First-principles data

crystal & symmetry & method & spontaneous polarization P$_s$ [μC/cm²] & upper limit of the energy barrier to polarisation reversal [meV/atom] & polar well depth ΔE per atom (upper bound) [meV/atom] & upper limit of the intrinsic coercive field [MV/cm] & energy of the nonpolar reference structure relative to the polar phase [meV/atom] \\
\hline
orthorhombic BaCaMgAs$_2$ & Cmc2$_1$ & r2SCAN+rVV10 & 18.8 & 47.8 & 47.8 & 23.6 & 47.8 \\